Computed values

A15 AlMo3, Al_Mo^0 defect, supercell size: 32 atoms, chemical potential limit: Mo-rich by PET-OMAD-S (machine-learned potential) -> defect formation energy 1.56 eV
ZnAgMg2 (Fm-3m) by r2SCAN -> energy of formation -0.13 eV/atom
MoWSe4 (P-6m2), Ta_W defect, sublattice concentration 1/4 by rev-vdW-DF2 -> substitution energy -0.66 eV
LaCu2Sn2 (P4/nmm) by PBEsol -> energy of formation -0.51 eV/atom
In2CS (R3m), Zn substituting for In (4-fold site), 1 in 14 by PBE -> lattice constant a 3.810 Å, lattice constant c 19.97 Å, mean distance from the doped site to its nearest neighbour 2.012 Å, change in volume per atom -2.218 %
CoCuAl2 (P4/mmm), neutral Al-on-Cu antisite, 32-atom cell, from the pure elements by PW91 (remark: doubtful: it includes the strain energy of another functional's geometry) -> defect formation energy 0.90 eV
K2ClBr (R-3m), O_Cl defect, sublattice concentration 1/7 by r2SCAN -> calculated widest gap near the Fermi level 2.566 eV, calculated gap between filled and empty levels 1.960 eV
Ti3AlC2 (P63/mmc), Nb substituting for Ti (3-fold site), 16.7% Nb by PBE -> lattice constant a 3.092 Å, lattice constant c 18.67 Å, mean distance from the doped site to its 3 nearest neighbours 2.146 Å, change in volume per atom 0.876 %
Ga3Al2N5 (Cm), neutral Ga vacancy (site 1 of 3), 30-atom cell by PBEsol -> net spin moment of the cell 3 μB, largest spin moment on one atom 0.453 μB
ZrHf3Sr2Ba2O12 (P-1) by r2SCAN -> energy of formation -3.71 eV/atom
Nb2MoN3 (Cmcm) by r2SCAN -> lattice constant a 8.825 Å, lattice constant b 5.113 Å, lattice constant c 5.551 Å
W2HfMoSe8 (P1) by r2SCAN+D3(BJ) -> mean distance from Hf to its 6 nearest neighbours 2.614 Å
lautite (CuAsS), (100) slab, d_slab = 22.9 Å by r2SCAN -> electron affinity 4.31 eV
IrMn2Ge (F-43m), (110) slab, d_slab = 4.1 Å by r2SCAN -> work function 4.19 eV
InZn2Sc3O8 (Cm), V_Sc^0 defect (site 1 of 3), supercell size: 28 atoms, reference: pure elements by r2SCAN (remark: doubtful: it includes the strain energy of another functional's geometry) -> defect formation energy 12.94 eV
NiPdGe (P4/nmm), (100) slab, d_slab = 3.6 Å by PBEsol -> calculated band gap 0.00 eV
MoSeS (molybdenum sulfide selenide) (C2/m) by optB86b-vdW (remark: doubtful) -> mean electron mass 0.56 m_e
Hf2CN (R-3m), O substituting for N, 1 in 7 by LAK -> density of states within about 0.4 eV of the Fermi level 0.211 states/eV per atom
CdHgSTe (Cm) by r2SCAN+D4 -> volume 30.1 Å³/atom
MoWGe2 (P-3m1), (10-10) slab, d_slab = 10.9 Å by PBEsol -> density of states within about 0.2 eV of the Fermi level 0.705 states/eV per atom
BiAlAg6 (Pmm2) by r2SCAN -> density of states within about 0.4 eV of the Fermi level 0.259 states/eV per atom
half-Heusler lanthanum platinum bismuthide, V_Pt^0 defect, supercell size: 24 atoms, reference: pure elements by r2SCAN -> defect formation energy 1.04 eV
NbTiSi4 (Amm2) by PBEsol -> density of states within about 0.4 eV of the Fermi level 0.397 states/eV per atom
Pd2TeSe3 (P21) by r2SCAN (remark: doubtful: it includes the strain energy of another functional's geometry) -> energy of formation -0.27 eV/atom